Simulation summary

Cr2Rh5Ir (Pbam)
functional: r²SCAN
size of the spin moment per chromium atom with spin-orbit interaction included: 2.78 μB

monoclinic ULi₂Cs₂Te₄ (C2/m)
functional: r2SCAN+rVV10
size of the spin moment per uranium atom with spin-orbit interaction included: 2.01 μB

trigonal TcRhAcO₆ (P312)
functional: r²SCAN
size of the spin moment per technetium atom with spin-orbit interaction included: 0.72 μB

tetragonal NpRb₄Se₅ (I4)
functional: r2SCAN+rVV10
size of the spin moment per neptunium atom with spin-orbit interaction included: 2.21 μB
net spin moment μS from a spin-orbit calculation: 0.93 μB per formula unit